Q: What does r²SCAN shifted to the HSE06 gap give for Na₂Mn(NH₂)₄ (P2₁/c)?
A: The direct-transition absorption onset at α = 1 × 10⁴ cm⁻¹ is 3.09 eV, the computed E_onset − Eg is 0.15 eV, the direct-transition absorption onset at α = 10 × 10⁴ cm⁻¹ is 5.21 eV, the optical absorption coefficient for vertical transitions at a wavelength of 589 nm is 0.00 per μm and the photovoltaic efficiency limit of a 0.5 μm film from direct optical transitions is 3.7 %.